DFT results

orthorhombic BiSbSe3 (Pnma)
functional: HSE06
calculated least direct gap: 1.41 eV

LaAsSe (Pnma)
functional: r2SCAN
volume: 25.8 Å³ per atom

lithium nickel oxide (LiNiO₂) (P2₁/c)
functional: r²SCAN+U
net magnetic moment: 0.25 μB per atom

HfMnCo₄Al₂ (P4/mmm), double counting: fixed, bands: r2scan, kelvin: 600
functional: r²SCAN+DMFT at 600 K with a fixed double counting
resistivity's change with a tenth of the assumed scattering rate: 50 %